Computed values

crystal & symmetry & system & method & remark & formation enthalpy [eV/atom] \\
\hline
tetragonal ZrTaN$_2$ & P4/mmm & - & TPSS & doubtful: it includes the strain energy of another functional's geometry & -1.4 \\
orthorhombic Al$_3$B$_5$N$_8$ & Amm2 & - & PBEsol+D3(BJ) & - & -1.0 \\
rhombohedral Au$_3$Be$_4$Mg & R3 & - & r2SCAN meta-GGA & - & -0.1 \\
tetragonal NiAgCaP$_2$ & I$\bar{4}$m2 & - & r2SCAN meta-GGA & doubtful: it includes the strain energy of another functional's geometry & -0.6 \\
Pb4AsTe2Br & P1 & P1 order & DFT (PBE) & - & -0.4 \\
Ga3P2As & Cm & Cm order & DFT (PBE) & - & -0.4 \\
cubic SnTi$_2$PbO$_6$ & Fm$\bar{3}$m & - & SevenNet-0 (machine-learned potential) & - & -2.3 \\
rhombohedral AgNiAl$_2$ & R3m & - & MACE-MPA-0 (machine-learned potential) & - & -0.1 \\